Simulation summary

Crystal  Symmetry  Theory  Remark  net magnetic moment μ [Bohr magnetons per atom]
trigonal SnAlNaP₂  P3m1  r2SCAN+rVV10  -  0.0
triclinic TiNb₂O₇ (titanium niobium oxide)  P1̄  r²SCAN  -  0.0
monoclinic Ba₅O₉  C2/m  HSE06  -  0.0
tetragonal Al₁₇Zn₆AgO₃₂  P4̄m2  r²SCAN  -  0.0
hexagonal Bi₃Pt₃K₂  P6₃/mcm  PBEsol  the magnetic order is undecided  0.0
orthorhombic PrCaGe₃  Cmcm  r²SCAN  4f moments left out  0.0
tetragonal Bi₂O₂Te (bismuth oxytelluride)  I4/mmm  HSE06  -  0.0
orthorhombic Al₂IrCa  Cmcm  r²SCAN  -  0.0
monoclinic CuLiSi₂B₁₂  Cc  r²SCAN  -  0.0
Ni5Cu10BN  P3m1  r²SCAN  the magnetic order is undecided  0.2
orthorhombic Be₃CdHgSe₅  C222₁  r²SCAN  -  0.0
orthorhombic Mo₁₇MnS₃₆  Amm2  HSE06+D3  the magnetic order is undecided  0.0